DFT results

C3Hf2Nb2(001) slab [C2/m], 16.0 Å film
functional: HSE
calculated bandgap: 0.0 eV

CrH6K3(110) slab [Fm-3m], 11.9 Å film
functional: r²SCAN
max. atomic spin moment ms: 2.331 μB

Co2NiPt6 [Fmmm]
functional: GGA-PBEsol
density of states within about 0.4 eV of the Fermi energy: 1.130 states/eV per atom
spin polarisation near the Fermi level: -39.25 %
max. atomic spin moment ms: 2.048 μB

YScInAl [F-43m], neutral Sc vacancy, 32-atom cell, from the pure elements
functional: r2SCAN+D3(BJ)-ATM+SOC
remark: doubtful: it includes the strain energy of another functional's geometry
formation energy E_f: 1.7 eV

Cu11Sb3 [Pm], neutral Sb-on-Cu antisite (site 1 of 11), 28-atom cell
functional: GGA-PBEsol
density of states within about 0.4 eV of the Fermi energy: 0.247 states/eV per atom

BaLaNO [Pca21]
functional: r2SCAN+D3(BJ)
remark: doubtful: it relaxed to a cell whose proportions differ from the given one's by over 8%
calculated bandgap: 1.4 eV

GeSc2Te4 [P-1]
functional: HSE
calculated minimum vertical band gap: 1.286 eV

Ca2CdAsBi [Cmc21], (100) surface, 8.9 Å film
functional: vdW-DF3-opt1
remark: doubtful: the gap is so narrow that the bands may be crossed or inverted
calculated minimum vertical band gap: 0.143 eV

AgAl3Co2(110) slab [P4/mmm], 8.0 Å film
functional: SevenNet-l3i5 (machine-learned potential)
surface energy γ: 1.3 J/m²

GdLiO2(001) slab [Pnma], 7.9 Å film
functional: GGA-PBEsol
magnetization M: 1.8 Bohr magnetons per atom

CsPdRbSe2(100) slab [Imm2], 15.3 Å film
functional: vdW-DF-cx
remark: doubtful: it includes the strain energy of another functional's geometry
surface energy γ: 0.7 J/m²

TiSi2 [C2/c]
functional: r2SCAN+SOC
density of states within about 0.4 eV of the Fermi energy: 0.264 states/eV per atom